[r²SCAN+rVV10] ferroelectric Pca2_1 Hf0.5Zr0.5O2(001) film sandwiched between Nb-terminated NbN(111) electrodes under short-circuit conditions, d = 8 cation planes, ordered cation sublattice, B1-phase NbN strained to be commensurate with the film, one domain, abrupt junctions, P referred to the cubic fluorite parent phase (remark: the same calculation in HSE06 missed its lab check; an electrode reconstructed; electrons in the film probably pin an interface's barrier): electron injection barrier at the electrode to which the polarization points = 0.36 eV
[RPBE on r²SCAN+rVV10 geometries] wurtzite-phase Al0.75Y0.25N(0001) layer between two tungsten (110) contacts held at the same potential, 8 cation planes thick, ordered alloy with zigzag chains of the minority cation, bcc W strained to the film, single domain (remark: the same calculation in HSE06 missed its lab check; the electrode is strained by up to 5.4%; an interface reacted): φ_Bn at the interface where P points from the electrode into the film = 0.55 eV, electron injection barrier at the electrode to which the polarization points = 1.36 eV, hole Schottky barrier height with polarization pointing away from the interface = 2.30 eV, Φ_p (P pointing toward the interface) = 1.50 eV
[r²SCAN+rVV10] a shorted capacitor of polar (Pca21) ZrO2 (001) between B-ended ZrB2(0001) electrodes, 8 cation planes thick, AlB2-type ZrB2 strained to fit the film, abrupt single-domain model, polarization counted from cubic fluorite (remark: the same calculation in HSE06 missed its lab check): electron injection barrier at the electrode to which the polarization points = 2.08 eV, Φ_p (P pointing toward the interface) = 2.38 eV
[HSE06 band edges on the r²SCAN+rVV10 line-up] wurtzite-type Al0.67Sc0.33N(0001) capacitor with Ti-terminated TiN(111) electrodes at zero bias, 8-cation-plane film with zigzag chains of the minority cation, rock-salt TiN strained to the film lattice, abrupt single-domain model, top interface with Ta substituted for the electrode's first-plane metal, P directed away from it (remark: this method missed its lab check; the electrode is strained by up to 5.6%; an electrode reconstructed): φ_Bn at the interface where P points from the electrode into the film = 1.06 eV, electron injection barrier at the electrode to which the polarization points = 2.07 eV, hole Schottky barrier height with polarization pointing away from the interface = 3.24 eV, Φ_p (P pointing toward the interface) = 2.23 eV
[TASK on r²SCAN+rVV10 geometries] wurtzite-phase Al0.67Sc0.33N(0001) layer between two molybdenum (110) contacts held at the same potential, 8 cation planes thick, ordered alloy with zigzag chains of the rarer cation, at +1% biaxial strain, bcc Mo strained to fit the film, abrupt single-domain model (remark: the same calculation in HSE06 missed its lab check): φ_Bn at the interface where P points from the electrode into the film = 1.25 eV, electron injection barrier at the electrode to which the polarization points = 1.59 eV, hole Schottky barrier height with polarization pointing away from the interface = 2.51 eV, Φ_p (P pointing toward the interface) = 2.17 eV
[HSE06 band edges on the r²SCAN+rVV10 line-up] short-circuited Pt(110)/Hf0.5Zr0.5O2(001)/Pt(110) capacitor with a monoclinic (P21/c) film, 8 cation planes thick, ordered alloy, clamped to the polar phase's lattice, twofold axis a along the polar phase's long axis, fcc Pt strained to fit the film, abrupt single-domain model (remark: this method missed its lab check; the electrode is strained by up to 5.7%; an electrode reconstructed): Schottky barrier for electrons, averaged over the two electrodes = 2.35 eV, valence band offset to the electrode Fermi level, averaged over both interfaces = 3.10 eV
[PBEsol on r²SCAN+rVV10 geometries] a shorted capacitor of polar (Pca21) Hf0.5Zr0.5O2 (111) between Ir(111) electrodes, 6 cation planes thick, ordered alloy, fcc Ir strained to fit the film, abrupt single-domain model, polarization counted from cubic fluorite, with 1/2 N added for each outermost cation at its top interface, polarized toward the top interface (remark: the same calculation in HSE06 missed its lab check): φ_Bn at the interface where P points from the electrode into the film = 1.85 eV, electron injection barrier at the electrode to which the polarization points = 1.99 eV, hole Schottky barrier height with polarization pointing away from the interface = 2.18 eV, Φ_p (P pointing toward the interface) = 2.04 eV
[HSE06 band edges on the r²SCAN+rVV10 line-up] SrMoO3(001)/PbTiO3(001)/SrRuO3(001) stack, listed top to bottom, with both electrodes SrO-terminated and tetragonal P4mm PbTiO3, short-circuited, 17 cation planes thick, ending in TiO2, cubic perovskite SrRuO3 and cubic perovskite SrMoO3 strained to fit the film, abrupt single-domain model, polarized away from the top interface, reached by spontaneous reversal from the opposite polarity (remark: this method missed its lab check; carriers spilled into the film in r2SCAN+rVV10, so barriers and fields reflect a pinned band edge, not the interface): φ_Bn at the interface where P points from the electrode into the film = 1.23 eV, electron injection barrier at the electrode to which the polarization points = 0.15 eV, hole Schottky barrier height with polarization pointing away from the interface = 1.64 eV, Φ_p (P pointing toward the interface) = 2.73 eV